DFT results

Compound	Symmetry	Case	Theory	Remark	Result
Ag3TaSSe3	R3m	-	DFT-HSE06	-	calculated direct gap Eg,dir 3.083 eV
rhombohedral Bi2Cs2K2Zn	#166	-	DFT-PBEsol	-	incompressibility 11 GPa
monoclinic BaMnOS	#11	-1% equibiaxial strain in (010)	DFT-r2SCAN	-	highest zone-center phonon frequency of the computed cell 633.3 cm⁻¹; largest atomic spin magnetic moment 3.864 μ_B; strain energy 1.996 meV atom⁻¹; average in-plane normal stress (+ tensile, − compressive) -1.618 GPa
rhombohedral MgN2Ti	#166	under 4.5 GPa	DFT-r2SCAN	-	average volume per atom 10 Å³/atom
tetragonal Ge2HfPt	#129	-	DFT-HSE06	-	density of electronic states g(E) within roughly 0.2 eV on either side of the Fermi level 0.381 states/eV per atom; shear modulus (VRH average) 66.30 GPa; Young's modulus (Voigt–Reuss–Hill average) 171.1 GPa; C11 189.9 GPa; C12 89.57 GPa; C13 115.6 GPa
triclinic AsGa4In2NP4	#1	-0.5% equibiaxial strain in (100)	DFT-PBEsol	-	strain energy 0.474 meV atom⁻¹; average in-plane normal stress (+ tensile, − compressive) -0.750 GPa
hexagonal AlAuNb	#187	with the lattice vectors of HfAuAl	DFT-HSE06	without LO-TO splitting	maximum zone-center phonon frequency (no LO-TO splitting) 314 cm⁻¹
Ge3C	P-3m1	-	TM	-	density of electronic states g(E) within roughly 0.2 eV on either side of the Fermi level 0.201 states/eV per atom
orthorhombic NbPd3Ta	#63	with the lattice vectors of TaNbAu3	AM05	-	density of electronic states g(E) within roughly 0.2 eV on either side of the Fermi level 0.739 states/eV per atom
AlIn3AsSb3	Pmm2	-	r²SCAN+D4	-	formation energy per atom -0.3 eV/atom
orthorhombic AuLaOS	#67	-	DFT (LDA)	-	aggregate shear-wave velocity VS 2.056 km s⁻¹; elastic Debye temperature θD 260.4 K
orthorhombic CdMg3Se4	#65	-	DFT-PBEsol	doubtful	low-frequency dielectric constant 21
rhombohedral AuGa2La	#166	-3% equibiaxial strain in (0001)	r²SCAN+SOC	-	calculated band gap Eg 0.0 eV
V2SnWS8	Pmm2	-	DFT-r2SCAN	-	calculated band gap Eg 0.0 eV
orthorhombic GeMo2Si	#65	-	DFT-PBEsol	without LO-TO splitting	maximum zone-center phonon frequency (no LO-TO splitting) 402 cm⁻¹
Mg2Rh	I4/mcm	-	DFT-r2SCAN	-	formation energy per atom -0.4 eV/atom